Calculated properties

formula, space group, case, theory, E_vac − EF [eV]
(001) Ca5Ga3 surface, I4/mcm, "outermost layer Ga, subsurface 2 Ca", DFT (r2SCAN), 3.75